Simulation summary

Calculations on Se substituting for N (next to 4 Hf, 1 Nb and 1 Zr) in HfZr3NbN5 [I4mm] (1 in 25) with DFT-r2SCAN (remark: doubtful) yield a ΔE_sub of 4.33 eV. Calculations on a Ru-for-Pb substitution in B1 PbS (1-in-16 replacement) with LAK (remark: doubtful: it includes the strain energy of another functional's geometry) yield a ΔE_sub of 2.71 eV. With DFT-HSE06, we obtain for an Al-for-Zn substitution in Sn2Zn2Rb3Cs [Pm] (1-in-8 replacement) (remark: doubtful: it includes the strain energy of another functional's geometry) a ΔE_sub of 0.64 eV. Calculations on Zn substituting for Mg in MgCu5 [P6/mmm] (1 in 6) with DFT-PBEsol yield a ΔE_sub of 0.90 eV. Calculations on Cu substituting for Ag in SrScAgTe3 [P21/m] (1 in 4) with DFT-r2SCAN yield a ΔE_sub of 0.13 eV. Calculations on an Ag-for-Pd substitution in PdK2F3Cl [Amm2] (1-in-4 replacement) with DFT-r2SCAN yield a ΔE_sub of 0.72 eV. With DFT-HSE06, we obtain for a Zr-for-La substitution in Pd5LaCaP2 [P4/mmm] (1-in-4 replacement) a ΔE_sub of 1.84 eV. Calculations on a Ga-for-Ti substitution in B11 AuTi [P4/nmm] (1-in-16 replacement) with DFT-r2SCAN yield a ΔE_sub of 0.71 eV. With SCAN, we obtain for I substituting for Se in Se [Pm-3m] (1 in 32) (remark: doubtful: it includes the strain energy of another functional's geometry) a ΔE_sub of 0.46 eV. With DFT-r2SCAN, we obtain for Mn substituting for Co in CoNi3Cu4 [P-4m2] (1 in 4) a ΔE_sub of -0.85 eV. With r2SCAN+rVV10, we obtain for a Ga-for-Pb substitution (8-fold site) in orthorhombic ZrPbO3 (1-in-8 replacement) a ΔE_sub of 0.93 eV. Calculations on a Mo-for-W substitution (site 2 of 2) in Rh2IrW [Amm2] (1-in-8 replacement) with PET-OMat-S (machine-learned potential) yield a ΔE_sub of 0.10 eV.